First-principles data

HSE06 hybrid DFT predicts that p-type carriers in NaCl-type PTm has a maximum S²σ/τ at 300 K of 2.0 ×10¹⁰ W/(m K² s), a maximum S²σ/τ at 600 K of 6.5 ×10¹⁰ W/(m K² s) and a maximum S²σ/τ at 900 K of 12 ×10¹⁰ W/(m K² s).
r2SCAN+SOC gives p-type carriers in BaN3Ni (No. 12) (remark: The undoped crystal's own electrons and holes change the coefficient by 10 μV/K or more up to 10¹⁹ per cm³ at 600 K and up to 10²⁰ at 900 K, and the second set's often at heavier doping and lower temperature too. Those values, of which some even have their sign reversed, hang on the gap, and on giving electrons and holes the same relaxation time. r2SCAN usually makes a gap too narrow. HSE06 gives these bands a gap of 1.66 eV; The holes are so heavy that they may hop rather than move in bands, which the calculation assumes) a thermoelectric power at 300 K and a carrier density of 1e+18 cm⁻³ of 787 μV/K, a thermoelectric power at 300 K and a carrier density of 1e+19 cm⁻³ of 588 μV/K, a thermoelectric power at 300 K and a carrier density of 1e+20 cm⁻³ of 389 μV/K and a thermoelectric power at 300 K and a carrier density of 1e+21 cm⁻³ of 186 μV/K.
r2SCAN meta-GGA gives Bi2FePdZr2 (No. 122) (at 600 K) a frequency ω at which the normalized cumulative κL of 100 nm grains reaches 50% of 56 cm⁻¹ and a frequency ω at which the normalized cumulative κL of 100 nm grains reaches 90% of 106 cm⁻¹.
r2SCAN+SOC predicts that electrons in MgNb2O6 (Pbcn) (remark: The electrons are so heavy that they may hop rather than move in bands, which the calculation assumes) has a thermoelectric power at 300 K and a carrier density of 1e+18 cm⁻³ of -757 μV/K, a thermoelectric power at 300 K and a carrier density of 1e+19 cm⁻³ of -558 μV/K, a thermoelectric power at 300 K and a carrier density of 1e+20 cm⁻³ of -362 μV/K and a thermoelectric power at 300 K and a carrier density of 1e+21 cm⁻³ of -174 μV/K.
r2SCAN+U gives Ba2La2Mn4O11 (No. 65) (at 600 K) a third-order anharmonic force in classically sampled thermal configurations as a percent of the harmonic force of 22, a 4ph percentage of the scattering rate of heat-carrying modes of 11 and a percentage of lattice thermal conductivity from wave-like tunnelling of 28.
r2SCAN meta-GGA predicts that Ac2O7Zr2 (No. 227) has an upper limit of the phonon spectrum of 718 cm⁻¹, a mean vibrational frequency of 300 cm⁻¹, a Debye temp. (from avg. phonon frequency) of 575 K, a largest gap in the phonon spectrum of 102 cm⁻¹, a zero-point energy of 55.8 meV atom⁻¹ and a specific heat cv at 298 K of 0.300 kJ/(kg K).
r2SCAN meta-GGA predicts that O9P3Y (No. 9) has a minimum phosphorus–oxygen bond distance d_min of 1.48 Å and a minimum yttrium–oxygen bond distance d_min of 2.23 Å.
r2SCAN meta-GGA gives Ag2BeSe4Si (No. 82) a strongest IR peak position of 467 cm⁻¹, a highest infrared intensity among the vibrational modes of 887 km/mol, a summed IR intensity ΣI_IR of 2546 km/mol and an ωLO,max of 489 cm⁻¹.
r2SCAN meta-GGA gives BeO4Zn3 (No. 31) (remark: signs depend on the cell's orientation) a second-order nonlinear coefficient d33 of 5.55 pm/V, a second-order nonlinear coefficient d31 of -2.58 pm/V and a second-order nonlinear coefficient d32 of -2.55 pm/V.
HSE06+SOC gives electron carriers in Li6Nb2O7 (No. 2) a maximum S²σ/τ at 300 K of 4.2 ×10¹⁰ W/(m K² s), a maximum S²σ/τ at 600 K of 12 ×10¹⁰ W/(m K² s) and a maximum S²σ/τ at 900 K of 21 ×10¹⁰ W/(m K² s).
r2SCAN meta-GGA gives Nb2Pd3Se8 (No. 55) (at 600 K) a frequency ω at which the normalized cumulative κL of 100 nm grains reaches 50% of 51 cm⁻¹ and a frequency ω at which the normalized cumulative κL of 100 nm grains reaches 90% of 109 cm⁻¹.
HSE06 hybrid DFT gives La4MnOS6 (No. 186) an electronic contribution to the dielectric constant of 6.31, a refractive index of 2.51, an optical birefringence of 0.023, a below-gap reflectance of 0.185 and an electronic polarizability αe of 41.0 Å³ per formula unit.
HSE06+SOC gives holes in PdSe2O5 (C2/c) a thermoelectric power at 900 K and a carrier density of 1e+18 cm⁻³ of 780 μV/K, a thermoelectric power at 900 K and a carrier density of 1e+19 cm⁻³ of 581 μV/K, a thermoelectric power at 900 K and a carrier density of 1e+20 cm⁻³ of 382 μV/K and a thermoelectric power at 900 K and a carrier density of 1e+21 cm⁻³ of 178 μV/K.
HSE06+SOC predicts that CuGaHg2S4 (No. 82) has an intrinsic Seebeck coefficient at 600 K of -584 μV/K and an intrinsic Seebeck coefficient at 900 K of -372 μV/K.
HSE06+SOC gives p-type carriers in B4O7Pb (No. 31) a thermoelectric power at 600 K and a carrier density of 1e+18 cm⁻³ of 672 μV/K, a thermoelectric power at 600 K and a carrier density of 1e+19 cm⁻³ of 474 μV/K, a thermoelectric power at 600 K and a carrier density of 1e+20 cm⁻³ of 281 μV/K and a thermoelectric power at 600 K and a carrier density of 1e+21 cm⁻³ of 125 μV/K.
r2SCAN meta-GGA predicts that Ga2O12Se3 (No. 148) has a mass-specific heat capacity at 300 K of 0.536 kJ/(kg K).
HSE06+SOC predicts that p-type carriers in CuNaS3Zr (No. 63) has a maximum S²σ/τ at 300 K of 9.2 ×10¹⁰ W/(m K² s), a maximum S²σ/τ at 600 K of 20 ×10¹⁰ W/(m K² s) and a maximum S²σ/τ at 900 K of 36 ×10¹⁰ W/(m K² s).
r2SCAN+U gives Ba3Mn2O8 (R-3m) a single-axis rms displacement u_rms (Ba, 298 K) of 0.102 Å, a single-axis rms displacement u_rms (Mn, 298 K) of 0.079 Å and a single-axis rms displacement u_rms (O, 298 K) of 0.123 Å.
r2SCAN+U gives CaCrO3 (No. 62) an upper limit of the phonon spectrum of 791 cm⁻¹, a mean vibrational frequency of 363 cm⁻¹, a Debye temp. (from avg. phonon frequency) of 697 K, a largest gap in the phonon spectrum of 61 cm⁻¹, a zero-point energy of 67.6 meV atom⁻¹ and a specific heat cv at 298 K of 0.681 kJ/(kg K).
r2SCAN meta-GGA predicts that Hf2MgO5 (No. 63) has a dω_max/dP of 5.0 cm-1/GPa, a Gruneisen parameter of the highest phonon mode of 1.07, a minimum mode Grüneisen parameter for frequencies at or above 50 cm-1 of -3.5 and a volumetric elastic modulus of 160 GPa.
HSE06+SOC gives electrons in BaMg(CO3)2 (R-3m) a thermoelectric power at 300 K and a carrier density of 1e+18 cm⁻³ of -492 μV/K, a thermoelectric power at 300 K and a carrier density of 1e+19 cm⁻³ of -298 μV/K, a thermoelectric power at 300 K and a carrier density of 1e+20 cm⁻³ of -137 μV/K and a thermoelectric power at 300 K and a carrier density of 1e+21 cm⁻³ of -43 μV/K.
r2SCAN+SOC gives electron carriers in F8GeSr2 (No. 12) a thermoelectric power at 300 K and a carrier density of 1e+18 cm⁻³ of -445 μV/K, a thermoelectric power at 300 K and a carrier density of 1e+19 cm⁻³ of -251 μV/K, a thermoelectric power at 300 K and a carrier density of 1e+20 cm⁻³ of -91 μV/K and a thermoelectric power at 300 K and a carrier density of 1e+21 cm⁻³ of -22 μV/K.
r2SCAN meta-GGA gives PbFCl-type CaClH (at 300 K) a median phonon MFP for thermal transport of 8.0 nm, a median vg (heat carriers) of 2.8 km/s and a τ_median of heat-conducting phonons of 3.0 ps.
r2SCAN meta-GGA gives Sr2Pd3O8 (R-3m) (remark: without LO-TO splitting) a highest-frequency Γ mode without LO–TO splitting of 609 cm⁻¹.
r2SCAN meta-GGA predicts that La5O12Y3 (No. 24) has a single-axis rms displacement u_rms (La, 298 K) of 0.069 Å, a single-axis rms displacement u_rms (Y, 298 K) of 0.069 Å and a single-axis rms displacement u_rms (O, 298 K) of 0.085 Å.
r2SCAN meta-GGA gives Bi2CoHf6 (No. 189) a Hf c-axis RMS displacement at 298 K of 0.086 Å, an rms displacement of Hf perpendicular to c at 298 K of 0.071 Å, a Co c-axis RMS displacement at 298 K of 0.094 Å, an rms displacement of Co perpendicular to c at 298 K of 0.096 Å, a Bi c-axis RMS displacement at 298 K of 0.067 Å and an rms displacement of Bi perpendicular to c at 298 K of 0.070 Å.
r2SCAN+rVV10 predicts that SrZrSe3 (Pnma) (at 300 K) has a third-order anharmonic force in classically sampled thermal configurations as a percent of the harmonic force of 19, a 4ph percentage of the scattering rate of heat-carrying modes of 9 and a percentage of lattice thermal conductivity from wave-like tunnelling of 13.
r2SCAN+SOC predicts that electron carriers in Se3Th (No. 11) has a thermoelectric power at 900 K and a carrier density of 1e+18 cm⁻³ of -699 μV/K, a thermoelectric power at 900 K and a carrier density of 1e+19 cm⁻³ of -502 μV/K, a thermoelectric power at 900 K and a carrier density of 1e+20 cm⁻³ of -305 μV/K and a thermoelectric power at 900 K and a carrier density of 1e+21 cm⁻³ of -127 μV/K.
r2SCAN+rVV10 gives Bi2Te3 (No. 160) (at 300 K) a median vg of heat-carrying phonons along the κ_max direction of 1.1 km/s and a median τ of heat-carrying phonons along the κ_max direction of 29 ps.
r2SCAN meta-GGA predicts that Ca4N4Ta (No. 2) (at 300 K) has an ω at 50% κph accumulation of 56 cm⁻¹ and an ω at 90% κph accumulation of 162 cm⁻¹.
r2SCAN+SOC gives p-type carriers in As2Ga5PS3 (No. 25) a maximum power factor divided by relaxation time at 300 K with a Seebeck coefficient magnitude of at least 100 μV/K of 8.6 ×10¹⁰ W/(m K² s).
r2SCAN+SOC predicts that p-type carriers in AsLiMg (No. 216) has a thermoelectric power at 600 K and a carrier density of 1e+18 cm⁻³ of 643 μV/K, a thermoelectric power at 600 K and a carrier density of 1e+19 cm⁻³ of 446 μV/K, a thermoelectric power at 600 K and a carrier density of 1e+20 cm⁻³ of 257 μV/K and a thermoelectric power at 600 K and a carrier density of 1e+21 cm⁻³ of 111 μV/K.